{"compound": "La6Ge2TeSe3", "space_group": "C2/m", "method": "r2SCAN+rVV10", "main component V_zz of the EFG tensor at Ge [×10²¹ V/m²]": -0.75, "quadrupole asymmetry parameter for germanium": 0.92, "magnitude of C_Q(Ge) [MHz]": 3.57, "highest-frequency Ge NQR line [MHz]": 0.553, "main component V_zz of the EFG tensor at Te [×10²¹ V/m²]": -2.45, "quadrupole asymmetry parameter for tellurium": 0.98}
{"compound": "SrTeSe3", "space_group": "Pnma", "method": "r2SCAN+rVV10", "main component V_zz of the EFG tensor at Sr [×10²¹ V/m²]": -2.13, "quadrupole asymmetry parameter for strontium": 0.83, "magnitude of C_Q(Sr) [MHz]": 15.7, "highest-frequency Sr NQR line [MHz]": 2.46, "main component V_zz of the EFG tensor at Te [×10²¹ V/m²]": -7.37, "quadrupole asymmetry parameter for tellurium": 0.98}
{"compound": "Cs2SiSeS2", "space_group": "C2/m", "method": "r2SCAN+rVV10", "main component V_zz of the EFG tensor at Si [×10²¹ V/m²]": -3.29, "quadrupole asymmetry parameter for silicon": 0.77, "main component V_zz of the EFG tensor at Se [×10²¹ V/m²]": 28.7, "quadrupole asymmetry parameter for selenium": 0.18}
{"compound": "sodium indium vanadium chloride (NaIn2VCl6)", "space_group": "Pnnm", "method": "r2SCAN+U+rVV10", "main component V_zz of the EFG tensor at Na [×10²¹ V/m²]": 0.055, "quadrupole asymmetry parameter for sodium": 0.90, "magnitude of C_Q(Na) [MHz]": 0.139, "highest-frequency Na NQR line [MHz]": 0.078, "main component V_zz of the EFG tensor at In [×10²¹ V/m²]": -1.40, "quadrupole asymmetry parameter for indium": 0.43}
{"compound": "hafnium zirconium titanium nitride (HfZr2TiN)", "space_group": "P4/mmm", "method": "DFT (r2SCAN)", "main component V_zz of the EFG tensor at N [×10²¹ V/m²]": -1.50, "quadrupole asymmetry parameter for nitrogen": 0.00, "magnitude of C_Q(N) [MHz]": 0.744, "highest-frequency N NQR line [MHz]": 0.558}
{"compound": "ZnDyPO", "space_group": "R-3m", "method": "DFT (r2SCAN)", "main component V_zz of the EFG tensor at Zn [×10²¹ V/m²]": 3.64, "quadrupole asymmetry parameter for zinc": 0.00, "magnitude of C_Q(Zn) [MHz]": 10.7, "highest-frequency Zn NQR line [MHz]": 3.22, "main component V_zz of the EFG tensor at P [×10²¹ V/m²]": 0.81, "quadrupole asymmetry parameter for phosphorus": 0.00}
{"compound": "lanthanum iridium silver antimonide (La2Ir3AgSb4)", "space_group": "P-4m2", "method": "DFT (r2SCAN)", "main component V_zz of the EFG tensor at La [×10²¹ V/m²]": -2.53, "quadrupole asymmetry parameter for lanthanum": 0.07, "magnitude of C_Q(La) [MHz]": 12.6, "highest-frequency La NQR line [MHz]": 2.70, "main component V_zz of the EFG tensor at Ag [×10²¹ V/m²]": -1.62, "quadrupole asymmetry parameter for silver": 0.00}
{"compound": "VP2O7", "space_group": "Fdd2", "method": "r2SCAN+U", "main component V_zz of the EFG tensor at V [×10²¹ V/m²]": 7.07, "quadrupole asymmetry parameter for vanadium": 0.10, "magnitude of C_Q(V) [MHz]": 8.89, "highest-frequency V NQR line [MHz]": 1.90, "main component V_zz of the EFG tensor at P [×10²¹ V/m²]": -6.13, "quadrupole asymmetry parameter for phosphorus": 0.79}
{"compound": "C12H17MnN3", "space_group": "P-1", "method": "r2SCAN+rVV10", "main component V_zz of the EFG tensor at Mn [×10²¹ V/m²]": 5.20, "quadrupole asymmetry parameter for manganese": 0.54, "magnitude of C_Q(Mn) [MHz]": 41.5, "highest-frequency Mn NQR line [MHz]": 11.9}
{"compound": "La2NiSi3", "space_group": "P6/mmm", "method": "DFT (r2SCAN)", "main component V_zz of the EFG tensor at Ni [×10²¹ V/m²]": 3.64, "quadrupole asymmetry parameter for nickel": 0.00, "magnitude of C_Q(Ni) [MHz]": 14.3, "highest-frequency Ni NQR line [MHz]": 7.13, "main component V_zz of the EFG tensor at Si [×10²¹ V/m²]": 2.43, "quadrupole asymmetry parameter for silicon": 0.06}
{"compound": "LiMoO2", "space_group": "R-3m", "method": "r2SCAN+U", "main component V_zz of the EFG tensor at Li [×10²¹ V/m²]": 0.083, "quadrupole asymmetry parameter for lithium": 0.05, "magnitude of C_Q(Li) [MHz]": 0.080, "highest-frequency Li NQR line [MHz]": 0.040, "main component V_zz of the EFG tensor at Mo [×10²¹ V/m²]": 0.99, "quadrupole asymmetry parameter for molybdenum": 0.49}
{"compound": "BaNi5", "space_group": "P6/mmm", "method": "DFT (r2SCAN)", "main component V_zz of the EFG tensor at Ba [×10²¹ V/m²]": 7.34, "quadrupole asymmetry parameter for barium": 0.00, "magnitude of C_Q(Ba) [MHz]": 41.9, "highest-frequency Ba NQR line [MHz]": 20.9}